Calculations on an In atom (bonded to 5 O at 2.01 to 2.35 Å) in low-density a-InGaZnO4 (ρ = 5.53 g/cm³) (defect-free quenched configuration #2) with HSE06 on r2SCAN geometries (remark: such values missed their lab check, which had only other elements; a learned potential made the glass) yield an indium-115 quadrupolar coupling C_Q of -392 MHz.

Calculations on an In atom (bonded to 5 O; 3.87 Å from the defect) at an O vacancy (charge +2; the missing O was bonded to 4 In; nearest metals In at 2.2 Å, In at 2.5 Å, In at 2.9 Å, In at 3.0 Å and In at 3.6 Å) in amorphous form of In2O3 with r²SCAN (remark: such values missed their lab check, which had only other elements; a learned potential made the glass) yield an indium-115 quadrupolar coupling C_Q of 261 MHz and an asymmetry parameter η of the electric field gradient tensor of 0.63.

Calculations on an In atom (with a share of the trapped electrons; neighbours O at 2.16, 2.18, 2.18, 2.27 and 2.30 Å; nearest metal In at 3.08 Å; 2.84 Å from the defect) at interstitial H (charge -1; as a hydroxyl; nearest metals In at 2.7 Å, In at 2.8 Å, In at 2.8 Å, In at 2.8 Å and In at 2.9 Å) in amorphous In-Zn oxide (In:Zn = 5:1) with r²SCAN (remark: such values missed their lab check, which had only other elements; a learned potential made the glass; metals trap two of the electrons, and in HSE06 such forms are almost never as stable as charge +1; includes a lasting rearrangement of the glass) yield an indium-115 quadrupolar coupling C_Q of 122 MHz and an asymmetry parameter η of the electric field gradient tensor of 0.65.

With HSE06 on r2SCAN geometries, we obtain for an In atom (bonded to 6 O; 3.97 Å from the defect) at an O vacancy holding one H (charge -1; as H on metal; the missing O was bonded to 1 In and 2 Ga; nearest metals Zn at 1.7 Å, In at 1.8 Å, In at 2.3 Å, In at 2.4 Å and Ga at 3.5 Å) in amorphous In-Ga-Zn-O (In:Ga:Zn = 4:1:1) (remark: such values missed their lab check, which had only other elements; a learned potential made the glass; metals trap two of the electrons, and in HSE06 such forms are almost never as stable as charge +1) an indium-115 quadrupolar coupling C_Q of -190 MHz.

With r²SCAN, we obtain for an In atom (bonded to 5 O; 3.85 Å from the defect) at an O vacancy (charge +2; the missing O was bonded to 3 In and 1 Zn; nearest metals In at 2.4 Å, In at 2.5 Å, In at 2.6 Å, Zn at 2.8 Å and In at 3.5 Å) in amorphous In-Ga-Zn oxide (In:Ga:Zn = 3:1:2) (remark: such values missed their lab check, which had only other elements; a learned potential made the glass) an indium-115 quadrupolar coupling C_Q of 350 MHz and an asymmetry parameter η of the electric field gradient tensor of 0.84.

With LAK on r2SCAN geometries, we obtain for an In atom (bonded to 4 O; to 5 O without the defect; 2.77 Å from the defect) at interstitial H (charge -1; as H on metal; nearest metals In at 1.8 Å, In at 2.2 Å, Ga at 2.6 Å, In at 2.8 Å and In at 3.4 Å) in amorphous In-Ga-Zn oxide (In:Ga:Zn = 3:1:1) (remark: such values missed their lab check, which had only other elements; a learned potential made the glass; usually not the lowest form at this charge; includes a lasting rearrangement of the glass) an indium-115 quadrupolar coupling C_Q of 156 MHz.

Calculations on an In atom (bonded to 6 O at 2.05 to 2.39 Å) in indium gallium oxide (amorphous, 1 In per 1 Ga) (defect-free quenched configuration #2) with r²SCAN (remark: such values missed their lab check, which had only other elements; a learned potential made the glass) yield an indium-115 quadrupolar coupling C_Q of -319 MHz and an asymmetry parameter η of the electric field gradient tensor of 0.54.